First-principles data

Calculations on β-cristobalite silicon(IV) oxide (space group No. 122) (at a pressure of 2 GPa) with PBE+D3 yield a hole effective mass (harmonic mean over directions) of 5.694 m0.
Calculations on fluorite-type strontium dichloride with rSCAN yield a hole effective mass (harmonic mean over directions) of 1.077 m0.